First-principles data

aqueous [Fe(C6H6O7)(H2O)3], octahedral, quintet, ligand bound by 1 alcohol OH and 2 carboxyl O, protonated at carboxyl O and coordinated alcohol O; ligand, in any protonation state: citrate by ωB97M-V/SMD//B3LYP-D4 with no outer waters -> lowest Wiberg bond order from Fe to the ligand's carboxyl O 0.17, highest Wiberg bond order from Fe to the ligand's carboxyl O 0.24, Wiberg bond order from Fe to the ligand's alcohol OH 0.12, Wiberg bond order from Fe to water 0.15